Computed values

vdW-DF-C09 run on In2SeS (P2/m) finished: ΔE_mix vs. R3̄m InS and R3̄m InSe = 3.724 meV per atom
DFT (r2SCAN) run on TaAlSi (Fdd2) finished: near-Fermi-level density of states (DOS, window half-width ≈ 0.2 eV) = 0.286 states/eV per atom, direction-averaged Drude plasma frequency = 4.426 eV, orientation-averaged ρλ product = 16.77 10⁻¹⁶ Ω m²
DFT (PBEsol) run on YRu₂In₂C (P4/mmm) (remark: without LO-TO splitting) finished: highest-frequency Γ mode without LO–TO splitting = 418 cm⁻¹
DFT (PBEsol) run on CuAlSTe (Cc), +3% biaxial strain in the (001) plane finished: strain energy = 8.988 meV per atom, average in-plane stress (σxx + σyy)/2 (tensile > 0) = 2.126 GPa
DFT (PBEsol) run on Cd₃S₂Se (Immm), at 1.5 GPa finished: near-Fermi-level density of states (DOS, window half-width ≈ 0.2 eV) = 0.170 states/eV per atom
PET-OMat-S (machine-learned potential) run on GaAl₃N₃As (Pm), +1.6% uniaxial strain along [100], other dimensions held finished: strain energy = 2.792 meV per atom, stress along the uniaxial loading direction (positive for tension) = 4.145 GPa
DD-r2SCANH run on KCaClBr2 (Cmcm) finished: calculated E_gap = 7.72 eV
SevenNet-0 (machine-learned potential) run on SrNi2B2N (I4/mmm) (remark: without LO-TO splitting) finished: highest-frequency Γ mode without LO–TO splitting = 842 cm⁻¹
vdW-DF run on In₄GaN₅ (R3̄m) (remark: doubtful: it includes the strain energy of another functional's geometry) finished: formation energy = 0.24 eV per atom
DFT (r2SCAN) run on ScPdZn (Cmcm) finished: average volume per atom = 17.0 Å^3/atom
DFT (r2SCAN) run on CdZn₂Te₃ (P3m1), at 1.5 GPa finished: average volume per atom = 29.8 Å^3/atom
DD-PBE0 run on Ba₂AlTaO₆ (Fm3̄m) finished: calculated E_gap = 5.51 eV